According to r2SCAN+rVV10, monoclinic Ba2ZnBiN (P21/m) has a density of 6.41 g/cm^3 and a cohesive energy of 3.55 eV per atom. According to r2SCAN meta-GGA, Ta2NbC3 (P63/mmc) has a density of 11.98 g/cm^3, a ΔE vs. competing phases of 63 meV atom⁻¹, a cohesive energy of 8.16 eV per atom and a Fermi-level density of states of 0.31 per eV per atom. According to r2SCAN meta-GGA, AcUO4 (C2/m) has a density of 9.91 g/cm^3, a ΔE vs. competing phases of 30 meV atom⁻¹ and a cohesive energy of 7.10 eV per atom. According to r2SCAN meta-GGA, LiPd2H (P-3m1) has a density of 8.07 g/cm^3, a ΔE vs. competing phases of 133 meV atom⁻¹, a cohesive energy of 3.23 eV per atom and a Fermi-level density of states of 0.25 per eV per atom. At the r2SCAN+rVV10 level, orthorhombic KSrP (Pnma) shows a density of 2.79 g/cm^3, a ΔE vs. competing phases of -53 meV atom⁻¹ and a cohesive energy of 3.07 eV per atom. According to r2SCAN meta-GGA, cubic PdHgCd2 (Fm-3m) has a density of 11.67 g/cm^3, a ΔE vs. competing phases of 86 meV atom⁻¹, a cohesive energy of 1.84 eV per atom and a Fermi-level density of states of 0.28 per eV per atom. At the r2SCAN meta-GGA level, bismuthinite (bismuth sulfide) (Pnma) shows a density of 6.55 g/cm^3, a ΔE vs. competing phases of -83 meV atom⁻¹ and a cohesive energy of 3.11 eV per atom. In the lab, it shows a density of 6.78 g/cm³ (bismuthinite, natural mineral) and a cohesive energy of 1393.7 kJ/mol, or 2.8889 eV per atom (298 K, standard enthalpy of atomisation). At the r2SCAN meta-GGA level, MgCu2-type BaRh2 shows a density of 9.35 g/cm^3 and a Fermi-level density of states of 0.795 per eV per atom. At the r2SCAN+rVV10 level, trigonal Ca3Pb2Bi2O12 (P-31c) shows a density of 7.01 g/cm^3, a ΔE vs. competing phases of 25 meV atom⁻¹ and a cohesive energy of 4.53 eV per atom. According to r2SCAN meta-GGA, monoclinic Si3As2 (C2/m) has a density of 3.42 g/cm^3, a ΔE vs. competing phases of 42 meV atom⁻¹ and a cohesive energy of 4.01 eV per atom. At the r2SCAN meta-GGA level, trigonal Si3BC3P (P3m1) shows a density of 3.15 g/cm^3 and a cohesive energy of 6.07 eV per atom. At the r2SCAN meta-GGA level, orthorhombic CoB (cobalt monoboride) (Cmcm) shows a density of 7.60 g/cm^3, a ΔE vs. competing phases of 20 meV atom⁻¹, a cohesive energy of 5.73 eV per atom and a Fermi-level density of states of 0.31 per eV per atom. Experiment gives CoB (Pnma) a density of 7.32 g/cm³ (theoretical density). According to r2SCAN meta-GGA, monoclinic LiBe4AlN4 (P2/m) has a density of 3.01 g/cm^3 and a cohesive energy of 5.16 eV per atom. At the r2SCAN meta-GGA level, Y2Si4CN6 (P63) shows a density of 4.19 g/cm^3, a ΔE vs. competing phases of 35 meV atom⁻¹ and a cohesive energy of 6.24 eV per atom. Experiment gives Y2Si4CN6 (P21/c) a density of 4.23 g/cm³ (X-ray density). According to r2SCAN+rVV10, orthorhombic TlBeAsS3 (Cmce) has a density of 4.92 g/cm^3, a ΔE vs. competing phases of 38 meV atom⁻¹ and a cohesive energy of 3.68 eV per atom. According to r2SCAN+D4, monoclinic BiZnO2Cl (P21/m) has a density of 6.29 g/cm^3 and a ΔE vs. competing phases of 69 meV atom⁻¹. At the r2SCAN+rVV10 level, triclinic Ta5Si3As (P-1) shows a density of 12.26 g/cm^3, a ΔE vs. competing phases of 161 meV atom⁻¹, a cohesive energy of 7.08 eV per atom and a Fermi-level density of states of 0.43 per eV per atom. According to r2SCAN meta-GGA, orthorhombic LuO(OH) (lutetium oxyhydroxide) (Pmn21) has a density of 7.94 g/cm^3, a ΔE vs. competing phases of 25 meV atom⁻¹ and a cohesive energy of 5.90 eV per atom. At the r2SCAN meta-GGA level, diaspore (AlO(OH)) (Pnma) shows a density of 3.38 g/cm^3, a ΔE vs. competing phases of -22 meV atom⁻¹ and a cohesive energy of 5.40 eV per atom. As measured, it has a density of 3.4 g/cm³ (diaspore, specific gravity). At the r2SCAN meta-GGA level, monoclinic Ba2GdAlO5 (P21/m) shows a density of 6.10 g/cm^3 and a cohesive energy of 6.17 eV per atom. According to r2SCAN meta-GGA, orthorhombic LuCoSn (Pnma) has a density of 9.84 g/cm^3, a ΔE vs. competing phases of 5 meV atom⁻¹ and a cohesive energy of 4.55 eV per atom. At the r2SCAN+rVV10 level, tetragonal BaAgBi (P4/nmm) shows a density of 7.75 g/cm^3, a ΔE vs. competing phases of 68 meV atom⁻¹, a cohesive energy of 3.37 eV per atom and a Fermi-level density of states of 0.07 per eV per atom. At the r2SCAN meta-GGA level, orthorhombic Li2PdO2 (Immm) shows a density of 4.89 g/cm^3, a ΔE vs. competing phases of -37 meV atom⁻¹ and a cohesive energy of 4.08 eV per atom. Experiment gives it a density of 4.85 g/cm³ (Li2CuO2 type, single crystal, X-ray density, single-crystal X-ray diffraction). At the r2SCAN meta-GGA level, monoclinic Cs2NbVO6 (P21) shows a density of 4.33 g/cm^3 and a cohesive energy of 5.59 eV per atom.